{"formula": "RhCoAgF6", "sg": "P312", "xc": "r2SCAN+U and HSE06", "largest squared electromechanical coupling factor for thickness-shear vibration [%]": 0.6, "highest e31,f under substrate clamping [C/m²]": 0.12, "energy harvesting figure of merit in the optimum orientation [GPa]": 0.32}
{"formula": "AsTeSe3", "sg": "P21/m", "case": "holes", "xc": "r2SCAN with spin–orbit coupling", "remark": "The undoped crystal's own electrons and holes change the coefficient by 10 μV/K or more up to 10²¹ per cm³ at 300 K, up to 10²¹ at 600 K and up to 10²¹ at 900 K, and the second set's often at heavier doping and lower temperature too. Those values, of which some even have their sign reversed, hang on the overlap, and on giving electrons and holes the same relaxation time. r2SCAN can close a real gap. HSE06 gives these bands no gap", "maximum S²σ/τ at room temperature [×10¹⁰ W/(m K² s)]": 0.014, "maximum S²σ/τ at 600 K [×10¹⁰ W/(m K² s)]": 0.015, "maximum S²σ/τ at 900 K [×10¹⁰ W/(m K² s)]": 0.027}